Computed values

PET-OMat-S (machine-learned potential) run on FeCu2Al4 in R3m, R3m-ordered, unlike-pair fraction 75% finished: E_f = -0.2 eV per atom
r²SCAN+D3(BJ) run on P3S3O2 in I4/mmm finished: E_f = -0.2 eV per atom
SevenNet-l3i5 (machine-learned potential) run on CaPd3Si2 in P6/mmm finished: GH = 46.54 GPa, Hill Young's modulus EH = 124.0 GPa, c11 = 165.1 GPa, c12 = 77.26 GPa, c13 = 104.0 GPa, c33 = 238.6 GPa
PET-OMat-S (machine-learned potential) run on RhCu2Al3 in P-3m1 finished: GH = 52.42 GPa, Hill Young's modulus EH = 139.9 GPa, c11 = 235.2 GPa, c12 = 110.0 GPa, c13 = 78.01 GPa, c33 = 266.2 GPa
GGA-PBEsol run on Co7Ni2Cu in P3m1, at 8 GPa finished: theoretical E_gap = 0.0 eV
OFR2 run on Zr4Ru2NiGa in R-3m, +1.6% uniaxial strain along [0001] finished: mean density of states in a window of roughly ±0.2 eV centred on EF = 0.785 states/eV per atom
r²SCAN run on Ga5Al3Sb8 in Amm2 finished: direction-averaged hole mass mh (harmonic mean) = 0.115 mₑ
rVV10 run on C4H8N12O6 in P21/c finished: direction-averaged hole mass mh (harmonic mean) = 2.894 mₑ
r²SCAN run on Cu2ZnSnS2Se2 in Fmm2 finished: GH = 29.03 GPa, Hill Young's modulus EH = 76.57 GPa, Hill-averaged Poisson ratio = 0.319, longitudinal sound speed in the polycrystalline material = 4.591 km s⁻¹, transverse acoustic velocity vT in polycrystalline form = 2.369 km s⁻¹, Debye temperature (elastic) = 284.5 K
PET-OMat-S (machine-learned potential) run on Ni2CoCuIn8 in P422 finished: incompressibility = 62 GPa
r²SCAN+SOC run on SrCa3Pt2Pd in R-3m, R-3m-ordered, unlike-pair fraction 50% (remark: doubtful: it includes the strain energy of another functional's geometry) finished: relative energy vs. the R3m ordering with 50% heteroatomic pairs = 0.269 meV per atom
r²SCAN run on LaYAl2O6 in Imm2, at 3 GPa finished: me* = 0.75 mₑ
AM05 run on NiAg2Mn2O6 in R3 finished: me* = 1.28 mₑ
SevenNet-l3i5 (machine-learned potential) run on BaHfPb2O6 in P4mm (remark: doubtful: it relaxed to a cell whose proportions differ from the given one's by over 8%) finished: atomic volume = 16 Å³/atom
MACE-MPA-0 (machine-learned potential) run on ZrGe2O6 in P-31m finished: incompressibility = 190 GPa
GGA-PBEsol run on Mn2CoGe in P4/mmm (remark: doubtful) finished: magnetocrystalline anisotropy K per atom (K > 0 for an easy axis) = 0.099 meV per atom, volumetric magnetocrystalline anisotropy Kmc (positive for easy axis, negative for easy plane) = 1.369 MJ/m³